W2NbS5Se, sheet
functional: LDA
DOS within ~0.2 eV of E_F: 0.353 states/eV per atom

Ge2S3Se (space group P3m1)
functional: PBE+D3(BJ)
atomic volume: 19.9 Å³/atom

CVZr2 (space group P63/mmc)
functional: PBEsol
atomic volume: 15.9 Å³/atom

AuSn2 (space group I4/mmm), -1.2% biaxial strain in the (001) plane
functional: PBEsol
strain energy per atom: 2.349 meV/atom
⟨σ_∥⟩ (tension positive): -1.324 GPa